DFT results

Q: What does rev-vdW-DF2 give for SiH-covered Rh(211) (periodic surface cell of 1.07 square nanometres)?
A: The mean formation energy per adsorbate (15.0 per nm², against SiH4(g) and H2(g)) is -1.41 eV.

Task: estimate the optB88-vdW//rev-vdW-DF2 result for a C2H5C5H4 overlayer on Al–Co-terminated CoAl(110) (periodic surface cell of 0.91 square nanometres) (remark: not checked against measurements).
Answer: mean formation energy per adsorbate (1.1 per nm², against CH4(g) and H2(g)) 5.67 eV, mean formation energy per adsorbate (2.2 per nm², against CH4(g) and H2(g)) 5.67 eV and mean formation energy per adsorbate (4.4 per nm², against CH4(g) and H2(g)) 6.16 eV

Q: What does RPBE//rev-vdW-DF2 give for atomic molybdenum adsorbed as a layer on Si-terminated Mo3Si(110) (periodic surface cell of 1.35 square nanometres) (remark: not checked against measurements; at best metastable in rev-vdW-DF2)?
A: The mean formation energy per adsorbate (18.5 per nm², against Mo(s)) is 0.43 eV.

Task: estimate the optB88-vdW//rev-vdW-DF2 result for an adlayer of WCp on Si-terminated tetragonal WSi2(112) (1.24 nm² cell) (remark: not checked against measurements).
Answer: mean formation energy per adsorbate (0.8 per nm², against W(s), CH4(g) and H2(g)) 3.91 eV, mean formation energy per adsorbate (1.6 per nm², against W(s), CH4(g) and H2(g)) 3.92 eV, mean formation energy per adsorbate (2.4 per nm², against W(s), CH4(g) and H2(g)) 3.96 eV, mean formation energy per adsorbate (3.2 per nm², against W(s), CH4(g) and H2(g)) 3.98 eV and mean formation energy per adsorbate (4.0 per nm², against W(s), CH4(g) and H2(g)) 4.54 eV

Task: estimate the RPBE//rev-vdW-DF2 result for NH2 adsorbed on Al/Ir-terminated IrAl(110) (periodic surface cell of 1.02 square nanometres) (remark: not checked against measurements; the surface itself rearranges).
Answer: mean formation energy per adsorbate (11.7 per nm², against NH3(g) and H2(g)) 0.48 eV, mean formation energy per adsorbate (13.7 per nm², against NH3(g) and H2(g)) 0.63 eV and mean formation energy per adsorbate (15.6 per nm², against NH3(g) and H2(g)) 0.77 eV

Q: What does rev-vdW-DF2 give for OH-covered Mo(111) (periodic surface cell of 1.2 square nanometres) (remark: at best metastable in rev-vdW-DF2)?
A: The mean formation energy per adsorbate (13.3 per nm², against H2O(g) and H2(g)) is -1.12 eV.

Task: estimate the r2SCAN+rVV10//rev-vdW-DF2 result for an adlayer of atomic Si on Al-terminated θ-CuAl2(001) (1.46 nm² cell) (remark: not checked against measurements).
Answer: mean formation energy per adsorbate (0.7 per nm², against SiH4(g) and H2(g)) -0.39 eV, mean formation energy per adsorbate (2.7 per nm², against SiH4(g) and H2(g)) -0.32 eV, mean formation energy per adsorbate (5.5 per nm², against SiH4(g) and H2(g)) -0.13 eV, mean formation energy per adsorbate (8.2 per nm², against SiH4(g) and H2(g)) -0.01 eV, mean formation energy per adsorbate (13.7 per nm², against SiH4(g) and H2(g)) 0.10 eV and mean formation energy per adsorbate (19.2 per nm², against SiH4(g) and H2(g)) 0.23 eV

Task: estimate the optB88-vdW//rev-vdW-DF2 result for an atomic Ti adlayer on Si-terminated C49-TiSi2(021) (a < c < b) (periodic surface cell of 1.36 square nanometres) (remark: not checked against measurements; the surface itself rearranges; lies above a mixture of thinner and denser layers in rev-vdW-DF2).
Answer: mean formation energy per adsorbate (7.4 per nm², against Ti(s)) -0.14 eV